Simulation summary

| Compound | Case | Functional | Remark | Energy change from the isolated neutral site and gaseous H₂ to the final state [eV] |
|---|---|---|---|---|
| O vacancy near the amorphous SiO₂/amorphous InGaZnO₄ interface | 6.3 Å into the amorphous InGaZnO4 from interface 2, total charge 0, reaction: the O vacancy + H2 → 2 H on its cations | r²SCAN+rVV10 | one path at one site in one model; the products have a lower arrangement; not checked against measurements | 0.44 |
| O vacancy near the amorphous Al₂O₃/amorphous In₃GaZn₂O₈ interface | 5.2 Å into the amorphous Al2O3 from interface 1, total charge 0, reaction: the O vacancy + H2 → 2 H on its cations | DFT-HSE06 | one path at one site in one model; may include a change elsewhere in the stack; not checked against measurements | -0.53 |